{"compound": "monoclinic intermetallic Ta2Nb2Au", "space_group": "C2/m", "method": "DFT (PBEsol)", "bulk modulus [GPa]": 199}
{"compound": "tetragonal zinc tin arsenide", "space_group": "P-4m2", "system": "using the ZnSnP2 cell parameters", "method": "DFT (r2SCAN)", "remark": "doubtful", "low-frequency dielectric constant": 14, "expt.": "unstrained ZnSnAs2 (I-42d): static permittivity 15.6 (300 K)"}
{"compound": "Ti2FeSn3", "space_group": "Cmmm", "method": "DFT (PBEsol)", "remark": "not the ground state", "lowest q = 0 optical phonon frequency ν_opt (minus sign if imaginary) [cm⁻¹]": 63.92}
{"compound": "orthorhombic InB4P5", "space_group": "Imm2", "method": "OFR2", "density of states N(E) averaged over approximately EF ± 0.2 eV [states/eV per atom]": 0.048}
{"compound": "tetragonal intermetallic Hf8Co2MgAg", "space_group": "I4/mmm", "method": "DFT (PBEsol)", "mean atomic volume [A^3/atom]": 19}
{"compound": "Ag2HgSnSTe3", "space_group": "Cm", "system": "at 4 GPa", "method": "PET-OMat-S (machine-learned potential)", "remark": "without LO-TO splitting", "maximum zone-center phonon frequency (no LO-TO splitting) [cm⁻¹]": 312}
{"compound": "RbNaGe2H6", "space_group": "Pm", "method": "PET-OMat-S (machine-learned potential)", "remark": "doubtful: it relaxed to a cell whose proportions differ from the given one's by over 8%", "G_VRH [GPa]": 4.77, "E_VRH [GPa]": 12.08, "polycrystalline Poisson's ratio ν (Hill average)": 0.267, "polycrystalline longitudinal sound velocity [km/s]": 2.563, "shear sound speed (polycrystalline) [km/s]": 1.446, "Debye temperature (elastic) [K]": 179.7}
{"compound": "orthorhombic intermetallic Rh2CdLi3", "space_group": "Cmmm", "method": "DFT (PBEsol)", "lowest q = 0 optical phonon frequency ν_opt (minus sign if imaginary) [cm⁻¹]": -109.5}